DFT results

Calculations on a Re_Al center in alpha-Al2O3 [R-3c] (total magnetic moment 0 μB for q = +4 and 1 μB for q = +3) with r2SCAN meta-GGA (remark: an unsure charge correction; such values missed their lab check) yield an emission width at 0 K (electron capture at charge +4) of 0.66 eV.

With r2SCAN+rVV10 on rescaled rev-vdW-DF2 geometries, we obtain for Ti(0001) with one top-layer Ti atom replaced by C (C displaced from the lattice site after relaxation) (remark: the same calculation in rev-vdW-DF2 missed its lab check on pure metals; magnetic, but relaxed without spin; reference state: metastable, as a structure with a displaced host atom lies over 1 eV lower) a segregation energy (from the like site 4.5 Å deep, negative if this site is favored) of -1.76 eV.

With PBEsol ΔSCF on r2SCAN+rVV10 geometries, we obtain for a surface Co atom (bonded to 9 Co, and to Al of the adsorbate; level with the adsorbate-free surface's top heavy atom; one of 3 alike) beside reacted AlMeCl2 (split into CH3Al (on Co) and 2 × Cl (on Co)) on bare Co(0001) surface (adsorbed at an areal density of 1.19/nm²) (remark: its lab check passed, but had no case like this; its calibration, in a metal, may not carry over; other products may be lower; about the mean of a spin-split line) a core-level Co 2p3/2 binding energy (from the Fermi level, calibrated to one measured line) of 778.22 eV.

With PBEsol on HSE06 geometries, we obtain for the Ca_Al–Ti_Al complex in AlN (charge -1, spin 1/2, about Cs symmetry, nucleus: N with 2 Al at 1.84 Å, 1 Ti at 1.90 Å and 1 Ca at 2.26 Å, 1.9 Å from the atom with the most spin) an isotropic ¹⁴N hyperfine coupling a of -3.35 MHz, an axial ¹⁴N hyperfine coupling b (A∥ = a + 2b) of -0.69 MHz, a quadrupole coupling eQVzz/h of ¹⁴N of 0.48 MHz and a net spin on the atom (in its Voronoi cell) of -0.003 electrons.

Calculations on an O atom (in C5H7O2; bonded to C; accepting 2 H bonds from O) of reacted acetylacetone (enol) (split into C5H7O2 (on Ga) and H (on O)) on hydroxylated (010) surface of β-Ga2O3 with OH densities of 5.8 nm⁻² (terminal) and 5.8 nm⁻² (bridging) (adsorbed at an areal density of 0.73/nm²) with r2SCAN on r2SCAN+rVV10 geometries (remark: other products may be lower) yield a Bader charge of O (ground state) of -1.24 e, a Bader charge of O (with the core hole, counting its charge) of -0.74 e and an adsorbate's gain of Bader electrons with the core hole (which overstates the charge transfer) of 0.18.

With r2SCAN meta-GGA, we obtain for NiAl [Pm-3m] ([221] tensile deformation with full transverse and shear relaxation) (remark: past the first instability in r2SCAN) a volume change (at 25% tensile strain) of 12.9 %.

With r2SCAN meta-GGA, we obtain for the Al_Zr–W_Hf complex in ordered Hf0.5Zr0.5O2 [Pc] (alloy with ordered site occupancies, energetically preferred defect structure taken separately for each charge) (remark: not checked against measurements) a relaxation volume (charge +1, Fermi level at the valence band top) of -7.5 Å³, a relaxation volume (charge +1, Fermi level at the conduction band bottom) of -5.4 Å³, a slope of the formation energy with tensile biaxial strain in the (001) plane (charge +1, Fermi level at the valence band top) of 119 meV/% and a slope of the formation energy with tensile strain under uniaxial stress along [100] (charge +1, Fermi level at the valence band top) of -47 meV/%.

Calculations on CH2CHCH* → CHCHCH* + H* on Ir(100) with optB88-vdW//rev-vdW-DF2 (remark: not checked against measurements) yield a reaction energy (each species adsorbed separately) of -0.56 eV.